DFT results

Crystal  Case  Theory  Remark  Result
gaseous TaPhF4⁺  doublet, cation of: tetrafluoro(phenyl)tantalum  ωB97X-D3(BJ)  -  Hirshfeld atomic charge of Ta 1.01 e; Hirshfeld charge on the phenyl ligand 0.71 e; lowest net atomic charge on F from Hirshfeld population analysis -0.20 e; maximum F partial atomic charge (Hirshfeld) -0.16 e; unpaired spin population on tantalum from Hirshfeld analysis 0.00; Hirshfeld spin population on the phenyl ligand 1.01
a free-standing (0001) film of 3 cation layers cut from wurtzite (P63mc) GaN  2×2 cell, with 1 × (N³⁻ added on the positive face and N³⁻ taken off on the negative face) per 35 Å² cell  r²SCAN+rVV10  not checked against measurements  mean Bader charge of the cations in cation layer 1 from the face the polarization points toward 1.54 e; mean Bader charge of the cations in cation layer 2 from the face the polarization points toward 1.61 e; mean Bader charge of the cations in cation layer 3 from the face the polarization points toward 1.47 e
substitutional Cl at the O site in a-InGaZnO with In:Ga:Zn = 2:1:2  on O site, pre-defect bond distances to Zn/In/In = 1.98/2.08/2.09 Å  HSE06 hybrid DFT  a learned potential made the glass; not checked against measurements; one site in one model; the ion has left its site, so it's more like an interstitial near a neutral vacancy  E_CBM - E(+/-) -0.46 eV
gaseous Ni(OH)(Me-amd)  name: (N,N'-dimethylacetamidinato)(hydroxo)nickel  ωB97M-V//ωB97X-D3(BJ)  -  N 2p character of the orbital vacated on vertical ionization 78 %; H 1s character of the orbital vacated on vertical ionization 9 %; Ni 3d character of the orbital vacated on vertical ionization 7 %; root-mean-square radius of the orbital emptied on vertical ionisation 1.8 Å
a-InGaZnO4 (cooling rate 3 K/ps)  O atom (bonded to 1 Ga and 3 Zn; 2.72 Å from the defect) at an O vacancy holding one H (charge +1; as H on metal; the missing O was bonded to 1 Ga and 3 Zn; nearest metals Ga at 1.8 Å, Zn at 1.9 Å, Zn at 2.9 Å, Zn at 3.1 Å and Ga at 3.3 Å)  r2SCAN meta-GGA  such values missed their lab check; a learned potential made the glass; includes a lasting rearrangement of the glass  ¹⁷O quadrupolar coupling constant C_Q 1.76 MHz; EFG asymmetry parameter η 0.34
amorphous 2:2:1 indium-gallium-zinc oxide  In atom (bonded to 6 O at 2.08 to 2.28 Å), quenched, defect-free, sample ID 7  r²SCAN with semicore states  such values missed their lab check, which had only other elements; a learned potential made the glass  ¹¹⁵In quadrupolar coupling constant C_Q -219 MHz
Ru(0001) with 1.0 O/nm² on the terrace  etch step *Ru + *O → RuO(g) (the Ru is an adatom, and takes O from the terrace), periodic surface cell, 1.01 nm² in area  rev-vdW-DF2//r²SCAN+rVV10  not checked against measurements; its electronic state is in doubt; the open-shell product is less sure  effective activation energy Ea,eff (largest uphill climb from any state to a later one, desorption included) 5.57 eV
MgO (magnesium oxide)  Mg vacancy, charge -1, spin 1/2, about C4v symmetry, nucleus: Mg with 6 O at 2.01 to 2.22 Å, 2.22 Å from the atom with the most spin  DD-PBE0 on HSE06 geometries  HSE06, which gave the structure, may spread the hole too far; the isotropic part lacks core polarization  ²⁵Mg isotropic hyperfine coupling constant 5.01 MHz; axial component b of the ²⁵Mg hyperfine tensor (A∥ = A_iso + 2b) -0.98 MHz
clean (10-10)-oriented AlN surface  O atom (bonded to C, and to Al of the surface) of intact adsorbed HCOOH, surface concentration Γ = 1.08 nm⁻²  r²SCAN+rVV10  at best metastable, as a reacted form is lower  bond length d(O-C) 1.40 Å; d(O–Al_surf) 1.76 Å; Δz above the uppermost heavy atom of the adsorbate-free surface 1.7 Å
an extra Na atom in amorphous sp²-bonded BN  charge +1, mean over cells' lowest sites  r2SCAN meta-GGA  the glass is a bond-switching model  net Bader charge of Na 0.89 e; spin moment of the whole cell (N↑ − N↓) 0 μ_B
AlHCl* → AlH* + Cl* on Cu(111)  -  harmonic transition-state theory on rev-vdW-DF2  this method missed its lab check on barriers  log10 of the rate constant of the forward reaction in s⁻¹ at 200 °C 7.7; log10 of the rate constant of the forward reaction in s⁻¹ at 300 °C 8.6; log10 of the rate constant of the forward reaction in s⁻¹ at 400 °C 9.2; common logarithm of the rate constant of the back reaction in s⁻¹ per site, at 300 °C and unit coverages 12.0
gas-phase dissociative electron attachment e⁻ + Nb(NtBu)Cl2 → NbCl2⁻ + NtBu  -  PBE0-D3(BJ)//ωB97X-D3(BJ)  not checked against measurements; a ground state's spin is unsure  thermodynamic threshold (T = 0 K) 4.13 eV
m-ZrO2  interstitial N atom, charge -2, spin 1/2, about C1 symmetry, nucleus: O with 3 Zr at 2.05 to 2.19 Å and 1 N at 2.20 Å, 2.2 Å from the atom with the most spin  HSE06 hybrid DFT  this charge is never the stable one  principal component of A(¹⁷O) with the smallest absolute value -15.2 MHz; intermediate-magnitude principal value of the ¹⁷O hyperfine tensor -15.6 MHz; largest-magnitude principal value of the ¹⁷O hyperfine tensor -103 MHz; core-polarization contribution to the ¹⁷O isotropic hyperfine coupling constant 25.2 MHz
ZnO (zinc oxide)  complex formed by an O vacancy and substitutional F on the O site, charge +1, Cs symmetry, atom: the defect's F, with 4 Zn as neighbours  r2SCAN meta-GGA  -  largest wavenumber from the one-atom partial Hessian (rest of the lattice frozen) 266 1/cm; Einstein-oscillator wavenumber ν̃_E for one atom vibrating along its second-stiffest axis in an otherwise rigid lattice 261 1/cm; Einstein wavenumber along the softest principal axis (all other atoms fixed) 200 1/cm
the gas-phase dissociation Ru(allyl)Cl(CO) → RuCl(CO) + allyl  -  PBE0-D3(BJ)//ωB97X-D3(BJ)  not checked against measurements; a ground state's spin is unsure  energy required to break the bond at T = 0 K 3.19 eV
gas-phase dissociative ionization e⁻ + Te(OH)(OMe) → Te(OMe) + OH⁺ + 2 e⁻  -  B2GP-PLYP-D3(BJ)//ωB97X-D3(BJ)  not checked against measurements  thermodynamic threshold (T = 0 K) 15.74 eV
gas-phase dissociative ionization e⁻ + TeMe(SH) → Te(SH) + CH3⁺ + 2 e⁻  -  ωB97M-V//ωB97X-D3(BJ)  not checked against measurements  thermodynamic threshold (T = 0 K) 11.91 eV
N at the Σ3 (112)[1-10] symmetric tilt grain boundary in bcc W  one solute atom per 0.74 nm²  DFT (PBEsol)  the same calculation in r2SCAN missed its lab check  impurity segregation energy at the preferred site with respect to an interstitial position in bulk W (negative = exothermic) -1.82 eV
aqueous [Cu(C3H4N2)2]⁺  linear, singlet, ligand bound by 2 ring N, protonated at ring N ×2; ligand, in any protonation state: imidazole  ωB97M-V/SMD//B3LYP-D4 with no outer waters  -  Cu partial atomic charge (IAO) 0.68 e; mean intrinsic atomic orbital charge per imidazole ligand 0.16 e; highest IAO charge on any H atom 0.377 e
α-cristobalite SiO2(101) surface with 4.9 single silanol groups per nm²  In atom (in CH4InO; bonded to O and C, and to 2 O of the surface) of the adsorbed product of the step O-InMe2* + H2O → O-InMe(OH)* + CH4 (earlier: InMe3 binds at O-H and loses Me as CH4), surface concentration Γ = 0.61 nm⁻²  HSE06 ΔSCF on r²SCAN+rVV10 geometries  its lab check passed, but had no case like this; its calibration, in a metal, may not carry over; the product may have lower forms  In 3d5/2 core ionization energy (relative to the vacuum level of the surface with no adsorbate, calibrated using one experimental peak) 451.14 eV
bare CoSi2(111) slab whose topmost trilayer is Si–Co–Si  F atom (bonded to Si of the surface) of reacted CF3 (split into CF2 (on Co and Si) and F (on Si)), surface concentration Γ = 0.91 nm⁻²  r²SCAN on r²SCAN+rVV10 geometries  other products may be lower  initial-state Bader charge of F (no core hole) -0.85 e; Bader charge on F in the core-hole state, including the charge of the hole -0.08 e; increase in the adsorbate's Bader electron population with the core hole (an overestimate of the charge transfer) 0.28
CCHCHC(C)C/Ir(211) adsorption system  -  optB88-vdW//rev-vdW-DF2  the same calculation in rev-vdW-DF2 missed its lab check  energy of formation from CH4(g) and H2(g) 6.60 eV
gas-phase reaction GaH2(NMe2) → GaH2 + NMe2  -  a collision-limit estimate on r²SCAN-D4//PBE0-D3(BJ)  not checked against measurements  log10 of an upper bound on the high-pressure rate constant in s⁻¹ at 200 °C -15.8; log10 of an upper bound on the high-pressure rate constant in s⁻¹ at 300 °C -9.7; log10 of an upper bound on the high-pressure rate constant in s⁻¹ at 400 °C -5.5
hydrogen-passivated germanium (110) surface  reaction H* + H* → H2(g) (recombinative desorption) at two bonded surface atoms (Ge-H and Sn-H), slab model with a 1.36 nm² lateral cell  transition-state theory on HSE06-D3(BJ)//r²SCAN+rVV10  r2SCAN+rVV10 missed its lab check on barriers; a higher saddle may lie on the way; the surface rearranged as it relaxed  log10(k/s⁻¹) at 300 °C -3.3; log10(k/s⁻¹) at 400 °C -0.7; log10(k/s⁻¹) at 500 °C 1.1